DFT results

| Compound | System | Method | d_TS(O–O) of the breaking bond [Å] | TS imaginary mode frequency with a frozen slab (absolute value) [cm⁻¹] | net Bader charge on the adsorbate in the activated complex [e] | ZPVE correction to the forward barrier height [eV] |
|---|---|---|---|---|---|---|
| the reaction H2O2* → 2 OH* on Rh(111) precovered with 9.9 CO per nm² | 1.01 nm² cell | rev-vdW-DF2 | 1.55 | 257 | 0.06 | -0.04 |